Simulation summary

Task: estimate the rev-vdW-DF2 result for the reaction Al(C2H5)2* + RuF5* → Al(C2H5)2F* + RuF4* on Al-terminated RuAl(100).
Answer: TS Ru···F distance (bond cleavage) 2.75 Å, r(Al···F) of the newly forming bond in the transition structure 3.83 Å, magnitude of the imaginary vibrational wavenumber at the saddle point, slab kept rigid 193 cm^-1, net Bader charge of the adsorbate at the transition state -3.01 e and ZPE correction to the forward barrier -0.04 eV

Task: estimate the hybrid DFT (HSE06) result for N on O's site in amorphous In-Ga-Zn oxide (In:Ga:Zn = 1:2:1) (at an O site originally bonded to Ga at 1.82 Å, Ga at 1.85 Å, Ga at 2.09 Å) (remark: a learned potential made the glass; not checked against measurements, and a related check on crystals missed; the RPA puts such levels lower in energy; one site in one model; includes a lasting rearrangement of the glass).
Answer: charge-state transition level (+/-) under the CBM 0.55 eV

Q: What does rev-vdW-DF2//r²SCAN+rVV10 give for atomic N adsorbed on α-cristobalite SiO2(101) with 4.9 F per nm² (coverage 0.61 per nm², reacted: NO (with O from the surface, on Si)) (remark: not checked against measurements; other products may be lower)?
A: The reactive adsorption energy relative to the gas-phase molecule (negative = exothermic) is -1.08 eV.

Q: What does PBEsol ΔSCF on r²SCAN+rVV10 geometries give for a Si atom (bonded to 3 C and Cl) of intact adsorbed SiMe3Cl on p(2×2)-O/Ir(111) (0.25 ML, fcc hollow) (0.98 nm⁻² coverage) (remark: its lab check passed, but had no case like this; at best metastable, as a reacted form is lower)?
A: The Fermi-referenced Si 2p3/2 XPS binding energy calibrated to a single measured peak is 100.83 eV.

Task: estimate the HSE06-D3(BJ)//r²SCAN+rVV10 result for tricarbonyl(2,3-dimethylbutadiene)ruthenium adsorbed on a full inhibitor layer of acetylacetone (enol) (bound by Hacac + NH2* → C5H7O2* + NH3; 3.4 per nm²), less one molecule per cell, on amorphous Si3N4 with 4.3 NH2 and 4.3 NH per 100 Å² of surface (surface cell area 1.16 nm²) (remark: not checked against measurements; one patch of a glass that a learned potential made; the slab has a lower form).
Answer: molecular E_ads, negative for exothermic adsorption -0.71 eV

Task: estimate the rev-vdW-DF2//r²SCAN+rVV10 result for (cyclopentadienyl)tris(dimethylamido)hafnium adsorbed on (110)-oriented W with a (2×1) superstructure of O in threefold hollows (one O per two surface W atoms) (surface cell area 1.13 nm²) (remark: not checked against measurements; crowded by its periodic images).
Answer: molecular E_ads, negative for exothermic adsorption -1.51 eV

Q: What does r²SCAN+rVV10 give for a freestanding ZrO2 membrane with (100) faces and 6 cation layers, derived from the antipolar orthorhombic Pbca polymorph (2 adsorbed HF per face per 27 Å² surface unit cell, indices based on a 10.1 × 5.3 × 5.1 Å unit cell) (remark: not checked against measurements)?
A: The surface stress component parallel to the 5.08 Å lattice vector (positive = tensile) is -0.90 N/m, the in-plane surface stress normal to the 5.08 Å lattice vector (positive = tensile) is -0.55 N/m and the absolute shear surface stress along the 5.08 Å lattice vector is 0.00 N/m.

Q: What does DD-PBE0 on HSE06 geometries give for a nickel-on-silicon substitution (NiSi) in 4H-silicon carbide [P6_3mc] (4H polytype, charge -1, spin 3/2, on the hexagonal site of Si, about C3v symmetry, nucleus: C with 3 Si at 1.85 Å and 1 Ni at 1.98 Å, 1.98 Å from the atom with the most spin, mean of 3 alike)?
A: The carbon-13 contact hyperfine coupling is 14.2 MHz, the b(¹³C) (where A∥ = a + 2b) is 6.09 MHz and the Voronoi atomic spin population ρ is 0.222 electrons.

Q: What does HSE06 on r²SCAN geometries give for an In atom (neighbours O at 2.07, 2.13, 2.16, 2.17 and 2.22 Å; nearest metal Ga at 2.97 Å; 5.39 Å from the defect) at an O vacancy holding one H (charge 0; as H on metal; the missing O was bonded to 2 Ga and 1 Zn; nearest metals Zn at 1.4 Å, Ga at 1.9 Å, Ga at 2.3 Å, Zn at 3.1 Å and Zn at 3.7 Å) in amorphous In-Ga-Zn oxide (In:Ga:Zn = 1:3:2) (remark: a learned potential made the glass; this form is never the stable one in HSE06)?
A: The integrated s spin density within the atom's PAW sphere is 0.001 electrons, the l = 1 projected spin population in the atom's PAW augmentation sphere is 0.001 electrons and the spin-up minus spin-down d occupation in the atom's PAW sphere is 0.001 electrons.

Task: estimate the RPBE//rev-vdW-DF2 result for SiH2Cl2* → SiH2Cl* + Cl* on Si-terminated C54-TiSi2(111) with 8.8 Br/nm² preadsorbed (supercell area of 1.36 nm²) (remark: the surface itself rearranges; an adsorbed state may be short-lived; the layer has a lower arrangement that the search missed; counts from the reactant's rearranged layer; the top may be too high, as its layer is in a higher form than the reactant's; the search may have missed a lower arrangement of the layer; may include a further rebuilding of the surface; the layer is metastable; only an estimate, as no saddle converged).
Answer: activation energy of the reverse reaction from the separately adsorbed products 2.54 eV

Q: What does DFT (r2SCAN) give for a Zn atom (bonded to 3 O; 3.87 Å from the defect) at interstitial H (charge -1; as H on metal; nearest metals Zn at 1.6 Å, Zn at 1.8 Å, Zn at 3.3 Å, Ga at 3.4 Å and Ga at 3.7 Å) in low-density amorphous InGaZnO4 (5.24 g/cm³) (remark: not checked against measurements; a learned potential made the glass; usually not the lowest form at this charge; without the cell's charged background, about 0.2 eV higher per unit of positive charge; with the core hole its sign may differ)?
A: The initial-state contribution to the Zn 1s binding energy shift from the average over Zn atoms in the defect-free film is 0.51 eV and the defect-induced initial-state shift in the Zn 1s binding energy of the same atom is 0.06 eV.

Task: estimate the r²SCAN+rVV10 result for wurtzite Al0.75Sc0.25N co-doped with Mg (4.17% of cation sites) and Hf (4.17% of cation sites) (zero pressure, one Al32Sc12Hf2Mg2N48 SQS) (remark: this method missed its lab check).
Answer: high-frequency dielectric constant perpendicular to the c axis 4.92 and εzz^∞ (z ∥ c) 5.16

Task: estimate the DFT (r2SCAN) result for an In atom (bonded to 6 O at 2.04 to 2.54 Å) in amorphous In-Ga-O with In:Ga = 3:1 (non-defective cell, melt-quench realization 3) (remark: such values missed their lab check, which had only other elements; a learned potential made the glass).
Answer: C_Q(¹¹⁵In) -375 MHz and electric field gradient asymmetry parameter 0.57

Task: estimate the B3LYP-D4/C-PCM result for Ge–Si bond oxidation by aqueous H2O2/HCl in the GeH2(SiH3)-SiH3 cluster model of SiGe (+3 explicit H2O, [preassociated etchant] = 1 M, one-step oxidation) (remark: this method missed its lab check; ωB97M-V's barriers for Ge and SiGe are far above those from measured etch rates).
Answer: free energy difference at 25 °C between the two points that fix the ωB97M-V barrier (upper minus lower) 120.7 kJ mol⁻¹

Q: What does CCSD(T) with measured sublimation enthalpies give for the reaction Ru(C6H6)(chd)(g) → Ru(s) + 2 C6H6(g) + H2(g) (chd: 1,3-cyclohexadiene)?
A: The heat of reaction at 298 K (ΔH) is -0.82 eV.

Task: estimate the ωB97M-V//ωB97X-D3(BJ) result for gaseous MoF2Cl (name: chlorodifluoromolybdenum).
Answer: energy of the relaxed cation relative to the cation at the neutral geometry -0.44 eV and ΔE for anion relaxation from the neutral equilibrium structure -0.42 eV

Task: estimate the hybrid DFT (HSE06) result for the oxygen–vacancy complex (OAs–VGa) in zincblende gallium(III) arsenide [F-43m] (charge 0, spin 1, about Cs symmetry, nucleus: As with 4 Ga at 2.45 to 2.48 Å, 4.13 Å from the atom with the most spin, mean of 2 alike) (remark: the isotropic part lacks core polarization; in a test radical the isotropic part was over 25% off the all-electron value).
Answer: principal HFCC A(⁷⁵As), smallest in magnitude 5.84 MHz, arsenic-75 hyperfine tensor eigenvalue with the middle absolute value 6.39 MHz and ⁷⁵As hyperfine principal component Azz (largest in magnitude) 28.1 MHz

Task: estimate the DD-r²SCAN result for a titanium-on-hafnium substitution (TiHf) in monoclinic hafnium dioxide [P2_1/c] (total spin moment of 0 μB in the 0 charge state and 1 μB in the -1 charge state) (remark: such values missed their lab check).
Answer: photoluminescence linewidth at 0 K for recombination of a conduction-band electron with the defect in charge state 0 0.61 eV

Q: What does CCSD(T)//ωB97X-D3(BJ) give for the removal of one chlorine atom from an isolated ZrFCl molecule to leave ZrF (remark: not checked against measurements; a ground state's spin is unsure)?
A: The bond dissociation energy at 0 K is 5.00 eV.

Task: estimate the r²SCAN-D4//ωB97X-D3(BJ) result for the gas-phase ion-pair formation e⁻ + TiF(OH)3 → TiF(OH)2⁺ + OH⁻ + e⁻ (remark: not checked against measurements).
Answer: 0 K thermochemical threshold energy 10.78 eV

Task: estimate the DFT-PBEsol result for Nb5Ge3B [P6_3/mcm] (r²SCAN geometry).
Answer: a-axis ρ₀λ figure of merit in the constant-mean-free-path approximation 17.8 ×10⁻¹⁶ Ω m², ρλ along the c axis at constant λ 13.1 ×10⁻¹⁶ Ω m² and ratio λ/⟨σ⟩ of mean free path to direction-averaged conductivity (constant λ) 15.9 ×10⁻¹⁶ Ω m²

Task: estimate the HSE06 on r²SCAN+rVV10 geometries result for monoclinic P21/c HfO2 doped with 25% Ge on the cation sites (zero pressure, one Hf24Ge8O64 SQS) (remark: not checked against measurements; the monoclinic phase is strongly distorted).
Answer: theoretical bandgap (counting any defect levels) 5.16 eV

Task: estimate the LC-ωPBE-D3(BJ)/SMD//B3LYP-D4 result for the H3PO4-promoted aqueous hydrolysis of the Si–O bond in the borosilicate glass model cluster SiF3–OB(OH)2 (microsolvated by 3 extra waters, 1 mol/L etchant, associative route) (remark: this method missed its lab check; the change with temperature is unreliable).
Answer: log10 of the pseudo-first-order Eyring rate constant per bond in s⁻¹ at 80 °C and 1 mol/L etchant 4.6 and log10 of the pseudo-first-order Eyring rate constant per bond in s⁻¹ at 160 °C and 1 mol/L etchant 4.1

Q: What does RPBE//rev-vdW-DF2 give for an adlayer of atomic H on Co/Si-terminated CoSi2(110) (1.21 nm² cell) (remark: not checked against measurements; the surface itself rearranges; at best metastable in rev-vdW-DF2)?
A: The average formation energy per adsorbed species at 23.9 per square nanometre, relative to H2 in the gas phase is 0.12 eV.

Q: What does PBEsol + Boltzmann transport with a constant mean free path give for BaSb2 [P21/m] (r2SCAN structure, axes b < a < c) (remark: the same calculation in r2SCAN missed its lab check; without dispersion, so weakly bound layers or chains may lie too far apart)?
A: The directionally averaged low-field Hall coefficient R0 at T = 295 K is -37.9 ×10⁻¹⁰ m³/C.

Task: estimate the rev-vdW-DF2//r²SCAN+rVV10 result for the reaction O-H* + MoO2Cl2 → O-MoO2Cl* + HCl at a full inhibitor layer of 1,2,4-triazole (bound by triazole + OH* → C2H2N3* + H2O; 2.7 per nm²), less one molecule per cell, on amorphous Al2O3 with 7.2 OH/nm² (surface cell area 1.11 nm²) (remark: not checked against measurements; one patch of a glass that a learned potential made; the slab has a lower form).
Answer: saddle-point energy relative to the isolated reactants -0.60 eV, transition-state energy relative to the adsorbed state 0.65 eV and ΔEr for non-interacting reactants going to non-interacting products -0.62 eV

Task: estimate the PBE0-D3(BJ)//ωB97X-D3(BJ) result for the gas-phase dissociative electron attachment e⁻ + C2H5Cl → CH2ClCH2 + H⁻ (parent molecule: chloroethane) (remark: not checked against measurements).
Answer: 0 K thermochemical threshold energy 3.56 eV

Q: What does ωB97M-V/SMD//B3LYP-D4 give for the reaction in which OH⁻ cleaves the Ge–N bond of Ge(OH)3-NHGe(OH)3, a model fragment of an oxidised germanium nitride surface, in an aqueous medium (microsolvated by 3 extra waters, 1 mol/L etchant, associative route) (remark: this method missed its lab check; in ωB97M-V/SMD it lies below a neighboring minimum, so is no barrier from that side)?
A: The ΔG(TS4) vs. separated reactants (Ge–N cleavage, 25 °C) is -5.3 kJ mol⁻¹.

Task: estimate the r²SCAN+rVV10 result for Pca2₁ ZrO2 with 12.5% Al on cation sites, compensated by vacancies on 3.12% of O sites (zero external stress, single Zr28Al4O62 SQS cell, lowest-lying free (unconstrained) switching path found, 32-f.u. cell) (remark: the polar phase is strongly distorted).
Answer: saddle-point volume per cation site 32.91 Å³ and theoretical bandgap (at the transition state) 4.07 eV

Q: What does PBEsol (partly with r²SCAN force constants) + T-matrix and Boltzmann transport give for a substitutional aluminum impurity (AlSi) in c-silicon (defect charge -1, conc. 1E20 cm-3, temp. 300 K, relaxation-time approx., w/o free-carrier scattering) (remark: the same calculation in r2SCAN missed its lab check on dopants that give free carriers)?
A: The 50% accumulation frequency of the lattice thermal conductivity is 1.9 THz and the cutoff phonon mean free path for 50% accumulation of κ_lat is 880 nm.

Task: estimate the CCSD(T)//ωB97X-D3(BJ) result for the gas-phase dissociation SiClBr3 → SiBr3 + Cl (remark: not checked against measurements).
Answer: bond dissociation energy at 0 K 4.50 eV

Task: estimate the B2GP-PLYP-D3(BJ)//ωB97X-D3(BJ) result for the gas-phase dissociative ionization e⁻ + Zn(CH2tBu)Cl → ZnCl + CH2tBu⁺ (rearranged) + 2 e⁻ (remark: not checked against measurements).
Answer: 0 K thermochemical threshold energy 9.52 eV